According to GGA-PBEsol, Hf3Zr2TaN6 [P3m1, no. 156] has a lowest optical phonon at the zone centre (negative if imaginary) of 62.77 cm⁻¹.
According to SevenNet-0+D3(BJ) (machine-learned potential), CuAgSbO3 [Pc] has a lowest optical phonon at the zone centre (negative if imaginary) of 33.50 cm⁻¹.
At the DFT-LDA level, CaMnIrGe2 [I-4m2] shows a lowest optical phonon at the zone centre (negative if imaginary) of 103.4 cm⁻¹.
At the DFT-LDA level, RbAgSiF6 [P312, no. 149] shows a lowest optical phonon at the zone centre (negative if imaginary) of -42.00 cm⁻¹.